Simulation summary

WP2 (space group Cmc21), Sc substituting for W, 1 in 12 by HSE06 → N(E) within ~0.4 eV of EF 0.157 states/eV per atom
Hf2Zr2NbN5 (space group I4mm, tetragonal), (110) surface, slab thickness = 6.7 Å by r2SCAN+SOC → vacuum work function 2.2 eV
Sr2PdZn5 (space group P21/m), Ni substituting for Zn (3-fold site), 1 in 20 by r²SCAN → N(E) within ~0.4 eV of EF 0.463 states/eV per atom
CuPt-ordered Ga2PAs (space group R3m, rhombohedral), (11-20) surface, slab thickness = 7.8 Å by PBEsol → γ_surf 0.8 J/m²
Lu4Rh7Ge6 (space group Im-3m), neutral Rh vacancy (6-fold site), 34-atom cell by PBEsol → N(E) within ~0.4 eV of EF 0.484 states/eV per atom
γ-ZrH, (101) surface, slab thickness = 5.4 Å by r²SCAN → vacuum work function 3.9 eV
CoNiCu4 (space group Cm), (010) surface, 4.9 Å film by HSE06 (remark: doubtful: it includes the strain energy of another functional's geometry) → γ_surf 1.6 J/m²
Ti4GaGe7 (space group C2, monoclinic), neutral Ga_{Ge} (site 5 of 5), 48-atom host supercell, chemical potentials taken from the elemental phases by AM05 (remark: doubtful: it includes the strain energy of another functional's geometry) → formation enthalpy 0.0 eV
Co2PdNi4 (space group R-3m, rhombohedral), (11-20) surface, slab thickness = 6.3 Å by r²SCAN → total magnetic moment per atom 1.1 μB/atom
Ca6Mg5Al (space group C2/m, monoclinic), Mn_{Mg} (site 1 of 3), 1 out of 10 by PET-OMat-S (machine-learned potential) → substitution energy E_sub 1.3 eV
Na2LiTlCl6 (space group R3, rhombohedral), neutral Va_{Na} (site 2 of 2), cell size N_atoms = 40 by r²SCAN → calculated largest energy gap near the Fermi level 3.027 eV, calculated HOMO-LUMO energy gap ΔEHL 0.000 eV
MgTaN2 (space group I4_1/amd, tetragonal), (101) surface, slab thickness = 3.8 Å by PBEsol → γ_surf 2.7 J/m²
LaFBrI (space group R3m, rhombohedral), S_{I}, 1 out of 7 by optB88-vdW → calculated largest energy gap near the Fermi level 2.724 eV, calculated HOMO-LUMO energy gap ΔEHL 0.000 eV
arsenopyrite-type RhP2 (space group P2_1/c, monoclinic), (100) surface, slab thickness = 15.8 Å by HISS → IP 5.8 eV
HfVO4 (space group Pmmm), (001) surface, 10.0 Å film by HSE06 (remark: doubtful: it includes the strain energy of another functional's geometry) → γ_surf 0.7 J/m²
B8 AlAs, Co_{Al}, 1 out of 18 by LDA → N(E) within ~0.4 eV of EF 0.274 states/eV per atom
RhPt4Al5 (space group P4/m), (101) surface, 8.5 Å film by HISS → N(E) within ~0.2 eV of EF 0.220 states/eV per atom
Ca2V2O7 (space group C2/m, monoclinic) by HSE06 → cell volume per atom 15 Å³/atom
TaWMo2Se8 (space group Cm, monoclinic), Nb_{Mo} (site 1 of 2), 1 out of 4 by GFN1-xTB (tight binding) (remark: doubtful: the cells may differ in a second way, such as a distortion that only some of them made, so their differences needn't come from the stated change) → N(E) within ~0.4 eV of EF 0.506 states/eV per atom
Mn2Fe5Co (space group I4/mmm), Ni substituting for Co, 1 in 4 by PBEsol → substitution energy E_sub 0.3 eV
Rb2WF4Cl2 (space group C2/m, monoclinic), (010) surface, slab thickness = 9.2 Å by r2SCAN+SOC → IP 3.0 eV
Ti5RhSb2 (space group I4/mcm, tetragonal), (101) surface, slab thickness = 4.6 Å by HSE06 → calculated band gap 0.0 eV
ZnAlNO (space group Pca2_1, orthorhombic) by PBEsol → ΔHf -1.5 eV/atom
V7Co (space group I4/mmm, tetragonal), (100) surface, slab thickness = 8.2 Å by HSE06 → N(E) within ~0.2 eV of EF 0.660 states/eV per atom